DFT results

With r2SCAN meta-GGA, we obtain for cubic BaTiO3 (Pm-3m) (at 8 GPa) a mean electron effective mass of 0.61 m_e. In experiments on BaTiO3 (phase not stated) at ambient pressure, the electron mass is 10 m_e (smallest effective mass, slightly oxygen-deficient).
Calculations on MgCuAgI4 (Ama2, #40) with DFT (PBEsol) yield a mean electron effective mass of 0.22 m_e.
Calculations on C2HgN2Se2 (C2/m, #12) (at 2 gigapascals) with rev-vdW-DF2 (remark: doubtful) yield a mean electron effective mass of 0.76 m_e.
With r2SCAN meta-GGA, we obtain for Ba2La2O5 (P2_1/c, #14) (remark: doubtful) a mean electron effective mass of 1.93 m_e.
Calculations on AlGeS3 (P-31m, #162) with vdW-DF3-opt2 (remark: doubtful) yield a mean electron effective mass of 0.43 m_e.
Calculations on tetraphosphorus nonasulfide (P2_1/c, #14) (under uniaxial strain of -2% in the [100] direction) with r2SCAN+D3(BJ) (remark: doubtful: the k-points may have missed a band edge, or a crossing of bands) yield a mean electron effective mass of 1.39 m_e.
With revTPSS, we obtain for Hg2CrAl3O8 (R-3m, #166) a mean electron effective mass of 0.22 m_e.
With r2SCAN meta-GGA, we obtain for Rb2SnCl4I2 (I4/mmm, #139) a mean electron effective mass of 0.42 m_e.
Calculations on MoSe2 (P-6m2) (at 2 GPa) with AK13 (remark: doubtful) yield a mean electron effective mass of 0.77 m_e. As measured, MoSe2 (P63/mmc) has an electron mass of 0.8 m_e (monolayer).
Calculations on KLiCdSe2 (C2/m) with DFT (PBEsol) yield a mean electron effective mass of 0.20 m_e.
With rev-vdW-DF2, we obtain for GaSCl (Amm2, #38) a mean electron effective mass of 0.30 m_e.
With r2SCAN+D3(BJ), we obtain for C5H8F4N2O (C2/c, #15) (-0.75% equibiaxial strain in (001)) (remark: doubtful) a mean electron effective mass of 2.84 m_e.
Calculations on K2TlPO4 (Imm2, #44) (-0.75% equibiaxial strain in (001)) with r2SCAN+D3(BJ) (remark: doubtful) yield a mean electron effective mass of 1.13 m_e.
With r2SCAN meta-GGA, we obtain for Ag2CdGeS3Te (Pc) a mean electron effective mass of 0.15 m_e.
With r2SCAN+D3(BJ), we obtain for CO2-III (Cmce) (at 2 GPa) a mean electron effective mass of 0.74 m_e.
With v2-sregTM, we obtain for Sc2S2Se (R3m, #160) a mean electron effective mass of 0.62 m_e.